DFT results

Q: What does r²SCAN give for Pd diffusion along the Σ3 (111)[1-10] symmetric tilt grain boundary in fcc Cu (remark: this method missed its lab check)?
A: The ΔE for moving the solute from its most stable bulk Cu site to the segregation site (negative = downhill) is 0.01 eV.

Task: estimate the DD-RSH-CAM result for Pd_{Al} in Al7GaN8 [Cm] (ordered compound, not a random alloy, Wyckoff site 2a, 4 × N at d_avg = 1.90 Å).
Answer: closest palladium–nitrogen distance, charge state -1 2.13 Å, off-centre displacement of the Pd atom at charge -1 0.04 Å, closest palladium–nitrogen distance, charge state -2 2.17 Å, off-centre displacement of the Pd atom at charge -2 0.25 Å, closest palladium–nitrogen distance, charge state -3 2.20 Å and off-centre displacement of the Pd atom at charge -3 0.40 Å

Task: estimate the DD-PBE0 on HSE06 geometries result for a Ta_{Zr}-O_{i} pair in monoclinic zirconia [P2_1/c] (charge 0, spin 1/2, about C1 symmetry, nucleus: O with 1 O at 2.03 Å and 3 Zr at 2.10 to 2.21 Å, 2.03 Å from the atom with the most spin) (remark: this charge is never the stable one).
Answer: isotropic part of the ¹⁷O hyperfine tensor -48.0 MHz, ¹⁷O anisotropic hfi parameter (A∥ − a)/2 -67.2 MHz, electric quadrupole interaction constant eQV_zz/h of O-17 -4.30 MHz and net unpaired spin inside the atomic Voronoi polyhedron 0.401 electrons

Q: What does HSE06//r2SCAN+rVV10 give for the reaction 1/2 H2(g) → H(surface) on diamond(111), with one H on each top C atom, after adsorbing 4.6 H per nm² (0.88 nm² supercell) (remark: r2SCAN+rVV10 missed its lab check on metals; a rebuilt layer, which a real surface needn't reach)?
A: The mean energy of reaction for building up this coverage from zero is 0.83 eV and the average reaction energy from 2.3 per nm² to this coverage is 0.52 eV.

Q: What does DD-RSH-CAM give for Hf_{Mg} in CdMg3Te4 [P-43m] (atomically ordered alloy)?
A: The highest stable charge state is 2 e and the minimum stable charge q_min is -1 e.

Q: What does r²SCAN give for an O atom (bonded to 2 In and 1 Zn; to 1 In and 2 Zn without the defect; 2.77 Å from the defect) at an O vacancy with one H 3.7 Å away (charge -1; as H on metal; the missing O was bonded to 1 In and 2 Zn; the metals nearest to the vacant site are In at 1.7 Å, Zn at 1.8 Å, Zn at 1.9 Å, Zn at 2.5 Å and Zn at 3.2 Å) in amorphous InGaZnO4 of low density (5.24 g/cm³) (remark: such values missed their lab check; a learned potential made the glass; metals trap two of the electrons, and in HSE06 such forms are almost never as stable as charge +1)?
A: The C_Q(¹⁷O) is 6.06 MHz and the ηQ is 0.23.

Task: estimate the GGA-PBEsol result for a single W adatom at a triangular-microfacet step edge (B step) on the (0001) face of Ru (remark: the same calculation in r2SCAN+rVV10 missed its lab check on metal adatoms; one such structure, met by chance).
Answer: E_ads (free-atom reference) after it has entered or rearranged the surface -8.469 eV

Task: estimate the HSE06 on r2SCAN geometries result for Sn replacing Zn at an edge-type threading dislocation with an a-type Burgers vector in ZnO (zinc oxide) [P6_3mc] (Burgers vector 1/3⟨11-20⟩, line along [0001], glide plane (1-100), core structure: 8 ring, one defect per 10.4 Å of line) (remark: the same calculation in r2SCAN missed its lab check in Si).
Answer: Eb to the dislocation (q = +2, Eb > 0 attractive) 1.14 eV

Q: What does r2SCAN+rVV10 give for a gain peak (mostly the antisymmetric deformation of CH3 bonded to N; the higher in wavenumber of 2 such) in the infrared difference spectrum (after less before, reacting groups only, field normal to the surface, 20 cm-1 line width) of the step Ge-H* + Hf(NMe2)4 → Ge-Hf(NMe2)3* + HNMe2 on H-terminated Ge(111) (one H per surface Ge atom) (1.2 nm² surface cell) (remark: the product may have lower forms)?
A: The ω_harm is 1509 cm-1.

Task: estimate the r²SCAN result for interstitial B at the Al-terminated θ-CuAl2(001)/N-terminated WC-type TaN(0001) coincidence interface (most stable interstitial site that displaces no host atom, one solute atom per 1.08 nm², matched at 3:15 surface cells, rotated by 15°, TaN strained by 0.1% and -3.7%) (remark: not checked against measurements; an idealized interface, with no sites tried inside the TaN).
Answer: E_segr vs interstitial solute in bulk CuAl2 (<0 = bound) -0.43 eV

Task: estimate the r²SCAN result for a Bi_{Si}-Cl_{i} pair in c-silicon (N↑ − N↓ equivalent to 1 μB at q = +1 and 0 μB at q = 0) (remark: it has rearranged away from the named sites; one charge is never the lowest (negative U); the pair isn't bound at some charges; this method missed its lab check).
Answer: (+1/0) level relative to the valence band maximum 0.23 eV and (+1/0) level's depth below the conduction band minimum 0.55 eV

Task: estimate the r2SCAN ΔSCF result for an Al_{Si}-Al_{Si} pair in hafnon (hafnium silicate) (charge 0, atom: O with 1 O at 1.49 Å, 1 Al at 1.85 Å and 1 Hf at 2.12 Å, 1.9 Å from the defect) (remark: such values missed their lab check; less sure, as charge may have moved towards the hole).
Answer: change in oxygen 1s binding energy from its perfect-crystal value 2.37 eV and final-state contribution to the O 1s core-level shift relative to the perfect crystal -0.40 eV

Q: What does r2SCAN ΔSCF on HSE06 geometries give for a Ge atom (bonded to 2 Ge at 2.46 Å and 1 Si at 2.46 Å; 2.1 Å from the defect's centre; 4.7 Å into the Si0.5Ge0.5 from the interface) at a Si vacancy (charge -2; 3.5 Å into the Si0.5Ge0.5 from the interface) in a stack of fully strained Si0.5Ge0.5 on Si(001) (remark: atoms' shifts narrowly missed their lab check; one small model of the interface)?
A: The ΔEB(Ge 2p) relative to the same atom in the defect-free system is -0.96 eV.

Task: estimate the rev-vdW-DF2 result for the band of the Si-O stretch of OH bonded to Si (mixed with the motion of the slab's own bonds; the lower in wavenumber of 2 such; 2 modes per cell) at the reacting site after the step O-H* + SiMe3(OMe) → O-SiMe2(OMe)* + CH4 on α-cristobalite SiO2(101) with a single-silanol density of 4.9 nm⁻² (1.6 nm² surface cell) (remark: the product may have lower forms).
Answer: mean length of the bonds involved in the stretch 1.637 Å

Q: What does RPBE give for diffusion of the pair of substitutional Zn and a vacancy on Al sites along the Σ5 (310)[001] symmetric tilt grain boundary in CsCl-type IrAl (remark: not checked against measurements)?
A: The defect segregation energy, E_seg, from the IrAl bulk to the boundary (negative for attraction) is 0.32 eV.

Task: estimate the LAK on r2SCAN geometries result for a Ga atom (bonded to 5 O; 2.48 Å from the defect) at an O vacancy (charge +2; the missing O was bonded to 3 Ga; nearest metals Ga at 2.2 Å, Ga at 2.5 Å, Ga at 2.5 Å, Ga at 3.0 Å and Ga at 3.6 Å) in amorphous Ga2O3 (remark: such values missed their lab check; a learned potential made the glass; the sign means little, as η is near 1).
Answer: nuclear quadrupole coupling constant C_Q of ⁷¹Ga 12.4 MHz